Simulation summary

1. Pd3Pt2Sb(131) surface (No. 65): DFT-r2SCAN adsorption energy E_ads of H at the r2SCAN level -0.65 eV, *CO adsorption energy ΔE from r2SCAN -1.923 eV, ΔE(H*) − ΔE(CO*) computed with r2SCAN 1.27 eV
2. Nb (Im-3m), (110) surface: DFT-r2SCAN adsorption energy E_ads of H at the r2SCAN level -1.005 eV
3. Ru2Pt3 (I4/mmm), (001) surface, slab: large: DFT-r2SCAN adsorption energy E_ads of H at the r2SCAN level -0.75 eV, adsorption energy E_ads of S at the r2SCAN level -2.543 eV, E_ads(H) − E_ads(S) (r2SCAN) 1.79 eV
4. Fe2Al3Si(111) surface (No. 227): DFT-r2SCAN adsorption energy E_ads of H at the r2SCAN level -0.75 eV, adsorption energy E_ads of N at the r2SCAN level -2.29 eV, E_ads(H) − E_ads(N) (r2SCAN) 1.54 eV
5. Pd6Si (No. 63): DFT-r2SCAN adsorption energy E_ads of H at the r2SCAN level -0.59 eV
6. Cu2GeTe3(010) surface (No. 44), slab: large: DFT-r2SCAN adsorption energy E_ads of H at the r2SCAN level 0.62 eV, *CH3 adsorption energy ΔE from r2SCAN 1.22 eV, ΔE(H*) − ΔE(CH3*) computed with r2SCAN -0.60 eV
7. IrO3(11-20) surface (No. 167): DFT-r2SCAN adsorption energy E_ads of H at the r2SCAN level -1.46 eV, *CH3 adsorption energy ΔE from r2SCAN -0.33 eV, ΔE(H*) − ΔE(CH3*) computed with r2SCAN -1.12 eV
8. W2Mo3 (No. 139): DFT-r2SCAN adsorption energy E_ads of H at the r2SCAN level -0.84 eV, adsorption energy E_ads of S at the r2SCAN level -3.20 eV, E_ads(H) − E_ads(S) (r2SCAN) 2.36 eV
9. Sc6Pt5Ag (Immm), (100) surface: DFT-r2SCAN adsorption energy E_ads of H at the r2SCAN level -0.68 eV
10. MnAu2(110) surface (No. 139): DFT-r2SCAN adsorption energy E_ads of H at the r2SCAN level 0.11 eV, *CO adsorption energy ΔE from r2SCAN -0.63 eV, ΔE(H*) − ΔE(CO*) computed with r2SCAN 0.74 eV
11. Ta6C5(131) surface (No. 12): DFT-r2SCAN adsorption energy E_ads of H at the r2SCAN level -0.307 eV
12. MnNiSi (Pnma), (210) surface: DFT-r2SCAN adsorption energy E_ads of H at the r2SCAN level -0.70 eV, *CH3 adsorption energy ΔE from r2SCAN 0.73 eV, ΔE(H*) − ΔE(CH3*) computed with r2SCAN -1.43 eV
13. half-Heusler HfNiPb(110) surface, slab: large: DFT-r2SCAN adsorption energy E_ads of H at the r2SCAN level -1.124 eV
14. epsilon-Ag3Sn(001) surface: DFT-r2SCAN adsorption energy E_ads of H at the r2SCAN level 0.17 eV, adsorption energy E_ads of Cl at the r2SCAN level -0.75 eV, E_ads(H) − E_ads(Cl) (r2SCAN) 0.92 eV
15. L12 YPd3(111) surface (No. 221): DFT-r2SCAN adsorption energy E_ads of H at the r2SCAN level -0.89 eV, adsorption energy E_ads of S at the r2SCAN level -2.11 eV, E_ads(H) − E_ads(S) (r2SCAN) 1.21 eV
16. RbAg4In8 (I4/mmm), (110) surface: DFT-r2SCAN adsorption energy E_ads of H at the r2SCAN level -0.027 eV, *CO adsorption energy ΔE from r2SCAN -0.37 eV, ΔE(H*) − ΔE(CO*) computed with r2SCAN 0.34 eV
17. CoNiSi4(101) surface (No. 123): DFT-r2SCAN adsorption energy E_ads of H at the r2SCAN level -0.33 eV, adsorption energy E_ads of O at the r2SCAN level 0.28 eV, E_ads(H) − E_ads(O) (r2SCAN) -0.62 eV
18. LiY3Te4(100) surface (No. 139): DFT-r2SCAN adsorption energy E_ads of H at the r2SCAN level 0.04 eV, *NH2 adsorption energy ΔE from r2SCAN -0.93 eV, ΔE(H*) − ΔE(NH2*) computed with r2SCAN 0.97 eV
19. CsPd5As3(001) surface (No. 63), slab: large: DFT-r2SCAN adsorption energy E_ads of H at the r2SCAN level -0.23 eV, adsorption energy E_ads of O at the r2SCAN level 0.64 eV, E_ads(H) − E_ads(O) (r2SCAN) -0.87 eV
20. Pd13Ge2 (P-1): DFT-r2SCAN adsorption energy E_ads of H at the r2SCAN level -0.73 eV, *CO adsorption energy ΔE from r2SCAN -2.259 eV, ΔE(H*) − ΔE(CO*) computed with r2SCAN 1.53 eV
21. Mg7NiO8(100) surface (No. 225), slab: large: DFT-r2SCAN adsorption energy E_ads of H at the r2SCAN level 0.72 eV
22. TiTa5 (No. 11): DFT-r2SCAN adsorption energy E_ads of H at the r2SCAN level -1.153 eV
23. Pd7Ge(111) surface (No. 225): DFT-r2SCAN adsorption energy E_ads of H at the r2SCAN level -0.66 eV, *CO adsorption energy ΔE from r2SCAN -2.101 eV, ΔE(H*) − ΔE(CO*) computed with r2SCAN 1.44 eV
24. Mn2Fe3Al4(110) surface (No. 12), slab: large: DFT-r2SCAN adsorption energy E_ads of H at the r2SCAN level -0.578 eV
25. SrCu4Si(010) surface (No. 65): DFT-r2SCAN adsorption energy E_ads of H at the r2SCAN level -0.23 eV, *NH2 adsorption energy ΔE from r2SCAN -0.73 eV, ΔE(H*) − ΔE(NH2*) computed with r2SCAN 0.50 eV
26. TaMo7 (No. 71): DFT-r2SCAN adsorption energy E_ads of H at the r2SCAN level -0.99 eV, adsorption energy E_ads of S at the r2SCAN level -3.31 eV, E_ads(H) − E_ads(S) (r2SCAN) 2.32 eV
27. Zr5O2(100) surface (No. 15): DFT-r2SCAN adsorption energy E_ads of H at the r2SCAN level -1.15 eV
28. Ni4Al (P4/mmm), (115) surface, slab: large: DFT-r2SCAN adsorption energy E_ads of H at the r2SCAN level -0.87 eV, adsorption energy E_ads of S at the r2SCAN level -2.15 eV, E_ads(H) − E_ads(S) (r2SCAN) 1.28 eV
29. CuSn2As3(010) surface (No. 9): DFT-r2SCAN adsorption energy E_ads of H at the r2SCAN level -0.27 eV, *CH3 adsorption energy ΔE from r2SCAN 0.22 eV, ΔE(H*) − ΔE(CH3*) computed with r2SCAN -0.49 eV
30. Ti4CO5(100) surface (No. 12), slab: large: DFT-r2SCAN adsorption energy E_ads of H at the r2SCAN level 0.055 eV
31. BaRh2B2 (I4/mmm), (001) surface: DFT-r2SCAN adsorption energy E_ads of H at the r2SCAN level -0.90 eV, adsorption energy E_ads of S at the r2SCAN level -2.20 eV, E_ads(H) − E_ads(S) (r2SCAN) 1.30 eV
32. Ta2ZnGa5 (No. 115): DFT-r2SCAN (remark: −0.64 eV on another face) adsorption energy E_ads of H at the r2SCAN level -0.21 eV